When Ba2AgSbO6 [I4/m] (uniaxial strain ε = +1.2% along [001]) is calculated with HSE06 hybrid DFT, the mean transverse strain is -0.300 %. When Mg4Sc5Ni [P4/mmm] (uniaxial strain ε = -1% along [001]) is calculated with r2SCAN meta-GGA, the mean transverse strain is 0.355 %. When molybdenum mononitride [P63/mmc] (uniaxial strain ε = +1.6% along [1-100]) is calculated with r2SCAN meta-GGA, the mean transverse strain is -0.368 %. We ran r2SCAN meta-GGA on Ag4Cu3Al [I4/mmm] (+1.2% uniaxial strain along [001]) and found that its mean transverse strain is -0.465 %. When LuNi5 [P6/mmm] (+1% uniaxial strain along [0001]) is calculated with DFT (PBEsol), the mean transverse strain is -0.252 %. We ran r2SCAN meta-GGA on Mo2N [I41/amd] (+1.6% uniaxial strain along [110]) and found that its mean transverse strain is -0.490 %. We ran HSE06 hybrid DFT on Sc3Ga2Al2N7 [R3m] (uniaxial strain ε = +2.4% along [11-20]) and found that its mean transverse strain is -0.486 %. We ran HSE06 hybrid DFT on K2NiF4-type dicalcium germanate (uniaxial strain ε = +1% along [110]) and found that its mean transverse strain is -0.213 %. When Pd6BiAs [R-3m] (uniaxial strain ε = +0.75% along [0001]) is calculated with r2SCAN meta-GGA, the mean transverse strain is -0.235 %. When Cr8Al [I4/mmm] (-0.5% uniaxial strain along [001]) is calculated with r2SCAN meta-GGA, the mean transverse strain is 0.111 %. When Hf4NbS8Te2 [P3m1] (uniaxial strain ε = +2% along [11-20]) is calculated with r²SCAN+rVV10, the mean transverse strain is -0.386 %. We ran HSE06 hybrid DFT on LiYTi2O6 [R3] (-0.5% uniaxial strain along [11-20]) and found that its mean transverse strain is 0.206 %. When beta-quartz silicon(IV) oxide (uniaxial strain ε = -2.4% along [0001]) is calculated with HSE06 hybrid DFT, the mean transverse strain is 0.984 %. When Cr4NiGaC2 [P-6m2] (uniaxial strain ε = -0.75% along [11-20]) is calculated with r2SCAN meta-GGA, the mean transverse strain is 0.191 %. When EuCuSF [P4/nmm] (uniaxial strain ε = +1% along [001]) is calculated with DFT (PBEsol), the mean transverse strain is -0.316 %. We ran r²SCAN+D3(BJ) on Nb3TeI7 [P3m1] (uniaxial strain ε = +1.6% along [11-20]) and found that its mean transverse strain is -0.336 %. We ran r2SCAN meta-GGA on In4AlP4Sb [R3m] (uniaxial strain ε = -1% along [0001]) and found that its mean transverse strain is 0.241 %. When hafnium(III) nitride [P63/mmc] (uniaxial strain ε = -0.75% along [0001]) is calculated with r2SCAN meta-GGA, the mean transverse strain is 0.130 %. When Pb4CdS3Se2 [I4/mmm] (+1.2% uniaxial strain along [001]) is calculated with HSE06 hybrid DFT, the mean transverse strain is -0.069 %. We ran DFT (PBEsol) on Ru2CoNi2Al3 [R3m] (+1% uniaxial strain along [1-100]) and found that its mean transverse strain is -0.315 %. When SrIrGe3 [I4mm] (+0.75% uniaxial strain along [110]) is calculated with r2SCAN meta-GGA, the mean transverse strain is -0.227 %. When Sc8Fe3RuPd4 [I4/mmm] (uniaxial strain ε = -0.5% along [001]) is calculated with r2SCAN meta-GGA, the mean transverse strain is 0.130 %. We ran r²SCAN+rVV10 on boron nitride [P-6m2] (uniaxial strain ε = +3% along [1-100]) and found that its mean transverse strain is -0.290 %. When WNi7 [P-6m2] (-3% uniaxial strain along [1-100]) is calculated with r2SCAN meta-GGA, the mean transverse strain is 1.013 %. We ran r2SCAN meta-GGA on Ni5Ag3In4 [P3m1] (+3% uniaxial strain along [11-20]) and found that its mean transverse strain is -1.225 %. We ran r2SCAN meta-GGA on TiZnAl [P63/mmc] (uniaxial strain ε = +2% along [1-100]) and found that its mean transverse strain is -0.460 %. When CuSn2O3 [P4mm] (-1.5% uniaxial strain along [110]) is calculated with r²SCAN+D3(BJ), the mean transverse strain is 0.420 %. We ran r2SCAN meta-GGA on AgCu8 [P-31m] (uniaxial strain ε = +1% along [1-100]) and found that its mean transverse strain is -0.306 %. When CoPt2Ni5 [I4/mmm] (-0.75% uniaxial strain along [001]) is calculated with DFT (PBEsol), the mean transverse strain is 0.283 %. When Ca5Au4Mg [P4/mmm] (-2.4% uniaxial strain along [001]) is calculated with r2SCAN meta-GGA, the mean transverse strain is 0.730 %. When CsEuTe2 [P63/mmc] (uniaxial strain ε = -2.4% along [0001]) is calculated with DFT (PBEsol), the mean transverse strain is 1.050 %. We ran DFT (PBEsol) on RhCo4Ga5 [P4/mmm] (-0.5% uniaxial strain along [001]) and found that its mean transverse strain is 0.191 %.